First-principles data

- AsAuGe (space group C2): r²SCAN (remark: signs depend on the cell's orientation) piezoelectric strain coefficient (d14) -0.4 pC/N, piezoelectric strain coefficient (d16) 4.8 pC/N, piezoelectric strain coefficient (d21) -0.5 pC/N, piezoelectric strain coefficient (d22) 0.9 pC/N, piezoelectric strain coefficient (d23) -1.0 pC/N, piezoelectric strain coefficient (d25) -3.4 pC/N
- AgMgP (space group F-43m): r²SCAN (remark: signs depend on the cell's orientation) piezoelectric strain coefficient (d14) -5.7 pC/N
- LaScMoO6 (space group P312): r²SCAN (remark: signs depend on the cell's orientation) piezoelectric strain coefficient (d14) -19.5 pC/N, piezoelectric strain coefficient (d22) 3.5 pC/N
- N2O11Zr7 (space group P1): r²SCAN (remark: signs depend on the cell's orientation) piezoelectric strain coefficient (d11) -3.1 pC/N, piezoelectric strain coefficient (d12) -0.9 pC/N, piezoelectric strain coefficient (d13) 0.4 pC/N, piezoelectric strain coefficient (d14) -2.4 pC/N, piezoelectric strain coefficient (d15) -6.2 pC/N, piezoelectric strain coefficient (d16) -4.8 pC/N
- BiNbO6Ti (space group P1): r²SCAN (remark: signs depend on the cell's orientation) piezoelectric strain coefficient (d31) 0.3 pC/N, piezoelectric strain coefficient (d32) -3.3 pC/N, piezoelectric strain coefficient (d33) -0.9 pC/N, piezoelectric strain coefficient (d34) 8.4 pC/N, piezoelectric strain coefficient (d35) 3.4 pC/N, piezoelectric strain coefficient (d36) -1.7 pC/N
- Ag2BaGeS4 (space group I222): r²SCAN (remark: signs depend on the cell's orientation) piezoelectric strain coefficient (d14) 4.1 pC/N, piezoelectric strain coefficient (d25) -8.4 pC/N, piezoelectric strain coefficient (d36) 2.3 pC/N
- BaO3PdSr (space group Imm2): r²SCAN (remark: signs depend on the cell's orientation) piezoelectric strain coefficient (d15) 9.1 pC/N, piezoelectric strain coefficient (d24) 1.9 pC/N, piezoelectric strain coefficient (d31) -0.6 pC/N, piezoelectric strain coefficient (d32) 0.7 pC/N, piezoelectric strain coefficient (d33) -1.3 pC/N
- CuFeO12V4 (space group C2): r2SCAN+U and HSE06 (remark: signs depend on the cell's orientation) piezoelectric strain coefficient (d14) 3.0 pC/N, piezoelectric strain coefficient (d16) -2.5 pC/N, piezoelectric strain coefficient (d21) 3.3 pC/N, piezoelectric strain coefficient (d22) -4.4 pC/N, piezoelectric strain coefficient (d23) 0.3 pC/N, piezoelectric strain coefficient (d25) -0.1 pC/N
- CuInMn2Se4 (space group I-42m): r2SCAN+rVV10 and HSE06 (remark: signs depend on the cell's orientation) piezoelectric strain coefficient (d14) 4.2 pC/N, piezoelectric strain coefficient (d36) 5.7 pC/N
- Al2Se2Te2Zn (space group P1): r2SCAN+rVV10 and r2SCAN (remark: signs depend on the cell's orientation) piezoelectric strain coefficient (d11) -0.5 pC/N, piezoelectric strain coefficient (d12) 0.1 pC/N, piezoelectric strain coefficient (d13) -0.2 pC/N, piezoelectric strain coefficient (d14) 2.0 pC/N, piezoelectric strain coefficient (d15) -0.5 pC/N, piezoelectric strain coefficient (d16) 0.1 pC/N
- BeTe2Zn (space group Pmn21): r2SCAN+rVV10 and r2SCAN (remark: signs depend on the cell's orientation) piezoelectric strain coefficient (d15) 1.6 pC/N, piezoelectric strain coefficient (d24) 0.5 pC/N, piezoelectric strain coefficient (d31) 0.5 pC/N, piezoelectric strain coefficient (d32) 0.7 pC/N, piezoelectric strain coefficient (d33) -1.8 pC/N
- PRhS (space group Pca21): r²SCAN (remark: signs depend on the cell's orientation) piezoelectric strain coefficient (d15) 1.7 pC/N, piezoelectric strain coefficient (d24) 0.5 pC/N, piezoelectric strain coefficient (d31) 0.7 pC/N, piezoelectric strain coefficient (d32) -0.5 pC/N, piezoelectric strain coefficient (d33) -0.2 pC/N
- BeCdTe2 (space group Pmc21): r2SCAN+rVV10 and r2SCAN (remark: signs depend on the cell's orientation) piezoelectric strain coefficient (d15) -2.2 pC/N, piezoelectric strain coefficient (d24) -2.5 pC/N, piezoelectric strain coefficient (d31) -0.3 pC/N, piezoelectric strain coefficient (d32) -0.6 pC/N, piezoelectric strain coefficient (d33) 0.1 pC/N
- MnV(P2O7)2 (space group P1): r2SCAN+U and HSE06 (remark: signs depend on the cell's orientation) piezoelectric strain coefficient (d11) -0.9 pC/N, piezoelectric strain coefficient (d12) 3.6 pC/N, piezoelectric strain coefficient (d13) -1.8 pC/N, piezoelectric strain coefficient (d14) -1.2 pC/N, piezoelectric strain coefficient (d15) 3.2 pC/N, piezoelectric strain coefficient (d16) 5.4 pC/N
- AsRhS (space group P213): r²SCAN (remark: signs depend on the cell's orientation) piezoelectric strain coefficient (d14) -1.6 pC/N
- InSbSe (space group Pm): r2SCAN+rVV10 and r2SCAN (remark: signs depend on the cell's orientation) piezoelectric strain coefficient (d11) 0.7 pC/N, piezoelectric strain coefficient (d12) -0.5 pC/N, piezoelectric strain coefficient (d13) -1.0 pC/N, piezoelectric strain coefficient (d15) -8.3 pC/N, piezoelectric strain coefficient (d24) -8.9 pC/N, piezoelectric strain coefficient (d26) -1.4 pC/N
- Mg2MnO6Sb (space group P1): r2SCAN+U and HSE06 (remark: signs depend on the cell's orientation) piezoelectric strain coefficient (d21) 0.4 pC/N, piezoelectric strain coefficient (d22) -0.9 pC/N, piezoelectric strain coefficient (d23) -0.4 pC/N, piezoelectric strain coefficient (d24) 0.4 pC/N, piezoelectric strain coefficient (d25) -0.9 pC/N, piezoelectric strain coefficient (d26) 1.2 pC/N
- MoNb12O33 (space group P1): r²SCAN (remark: signs depend on the cell's orientation) piezoelectric strain coefficient (d31) 0.0 pC/N, piezoelectric strain coefficient (d32) 0.0 pC/N, piezoelectric strain coefficient (d33) 0.0 pC/N, piezoelectric strain coefficient (d34) 0.0 pC/N, piezoelectric strain coefficient (d35) 0.7 pC/N, piezoelectric strain coefficient (d36) -1.0 pC/N
- BaGeMg3N4 (space group Cm): r²SCAN (remark: signs depend on the cell's orientation) piezoelectric strain coefficient (d31) 0.8 pC/N, piezoelectric strain coefficient (d32) -2.6 pC/N, piezoelectric strain coefficient (d33) -0.3 pC/N, piezoelectric strain coefficient (d35) 3.5 pC/N
- O7SeTeZn2 (space group P21): r²SCAN (remark: signs depend on the cell's orientation) piezoelectric strain coefficient (d14) 3.8 pC/N, piezoelectric strain coefficient (d16) -1.3 pC/N, piezoelectric strain coefficient (d21) 1.7 pC/N, piezoelectric strain coefficient (d22) -15.0 pC/N, piezoelectric strain coefficient (d23) 7.4 pC/N, piezoelectric strain coefficient (d25) -7.9 pC/N
- FeMn2O6Ta (space group R3): r2SCAN+U and HSE06 (remark: signs depend on the cell's orientation) piezoelectric strain coefficient (d11) -0.4 pC/N, piezoelectric strain coefficient (d14) 2.9 pC/N, piezoelectric strain coefficient (d15) 15.8 pC/N, piezoelectric strain coefficient (d22) 4.8 pC/N, piezoelectric strain coefficient (d31) -1.9 pC/N, piezoelectric strain coefficient (d33) 10.1 pC/N
- ordered Mg0.5Zn0.5Se (space group P3m1): r2SCAN+rVV10 and r2SCAN (remark: signs depend on the cell's orientation) piezoelectric strain coefficient (d15) 8.2 pC/N, piezoelectric strain coefficient (d22) 3.5 pC/N, piezoelectric strain coefficient (d31) 2.2 pC/N, piezoelectric strain coefficient (d33) -3.9 pC/N
- AsMgPSn (space group Cc): r2SCAN+rVV10 and r2SCAN (remark: signs depend on the cell's orientation) piezoelectric strain coefficient (d11) 0.2 pC/N, piezoelectric strain coefficient (d12) -0.4 pC/N, piezoelectric strain coefficient (d13) -0.1 pC/N, piezoelectric strain coefficient (d15) -3.0 pC/N, piezoelectric strain coefficient (d24) 3.1 pC/N, piezoelectric strain coefficient (d26) 1.9 pC/N
- AsO3Sr (space group P1): r²SCAN (remark: signs depend on the cell's orientation) piezoelectric strain coefficient (d11) -6.0 pC/N, piezoelectric strain coefficient (d12) 2.9 pC/N, piezoelectric strain coefficient (d13) 1.4 pC/N, piezoelectric strain coefficient (d14) 9.3 pC/N, piezoelectric strain coefficient (d15) -5.5 pC/N, piezoelectric strain coefficient (d16) 0.0 pC/N
- La2O7Si2 (space group P1): r²SCAN (remark: signs depend on the cell's orientation) piezoelectric strain coefficient (d31) -1.1 pC/N, piezoelectric strain coefficient (d32) 0.8 pC/N, piezoelectric strain coefficient (d33) 2.0 pC/N, piezoelectric strain coefficient (d34) 4.1 pC/N, piezoelectric strain coefficient (d35) -1.4 pC/N, piezoelectric strain coefficient (d36) 1.1 pC/N
- hexagonal BaBr2: r2SCAN+rVV10 and r2SCAN (remark: signs depend on the cell's orientation) piezoelectric strain coefficient (d11) -15.9 pC/N
- La5O24Y11 (space group P1): r²SCAN (remark: signs depend on the cell's orientation) piezoelectric strain coefficient (d31) -0.1 pC/N, piezoelectric strain coefficient (d32) 0.1 pC/N, piezoelectric strain coefficient (d33) 0.7 pC/N, piezoelectric strain coefficient (d34) -1.2 pC/N, piezoelectric strain coefficient (d35) -0.5 pC/N, piezoelectric strain coefficient (d36) 0.0 pC/N
- In2O7V2 (space group Cm): r2SCAN+U and HSE06 (remark: signs depend on the cell's orientation) piezoelectric strain coefficient (d31) -2.3 pC/N, piezoelectric strain coefficient (d32) 0.4 pC/N, piezoelectric strain coefficient (d33) 0.5 pC/N, piezoelectric strain coefficient (d35) 5.1 pC/N
- Ga2O5Ti (space group P21): r²SCAN (remark: signs depend on the cell's orientation) piezoelectric strain coefficient (d14) 0.6 pC/N, piezoelectric strain coefficient (d16) 1.2 pC/N, piezoelectric strain coefficient (d21) -3.5 pC/N, piezoelectric strain coefficient (d22) -2.0 pC/N, piezoelectric strain coefficient (d23) 4.4 pC/N, piezoelectric strain coefficient (d25) -6.4 pC/N
- N3NbSr2 (space group Cmc21): r²SCAN (remark: signs depend on the cell's orientation) piezoelectric strain coefficient (d15) -4.4 pC/N, piezoelectric strain coefficient (d24) -2.2 pC/N, piezoelectric strain coefficient (d31) -6.9 pC/N, piezoelectric strain coefficient (d32) -10.7 pC/N, piezoelectric strain coefficient (d33) 22.9 pC/N
- AuIn5Te8 (space group C2): r2SCAN+rVV10 and r2SCAN (remark: signs depend on the cell's orientation) piezoelectric strain coefficient (d14) -1.8 pC/N, piezoelectric strain coefficient (d16) -7.3 pC/N, piezoelectric strain coefficient (d21) -4.7 pC/N, piezoelectric strain coefficient (d22) 1.2 pC/N, piezoelectric strain coefficient (d23) 3.8 pC/N, piezoelectric strain coefficient (d25) -2.7 pC/N
- rambergite (MnS): r2SCAN and HSE06 (remark: signs depend on the cell's orientation) piezoelectric strain coefficient (d15) -6.7 pC/N, piezoelectric strain coefficient (d31) -3.5 pC/N, piezoelectric strain coefficient (d33) 6.0 pC/N